Calculated properties

zinc-blende indium(III) phosphide, biaxially strained by -0.75% in the (001) plane; GW (G0W0 from LDA); calculated minimum direct band gap 1.258 eV [measured: unstrained InP (F-43m): band gap = 1.34 eV (298 K)]
CdPbSe2 in P-4m2; DFT-LDA; calculated minimum direct band gap 0.934 eV
NaNCO in R3m, #160; vdW-DF; calculated minimum direct band gap 4.686 eV
Au2S in Pn-3m, +2% biaxial strain in the (001) plane; TPSS; calculated minimum direct band gap 1.851 eV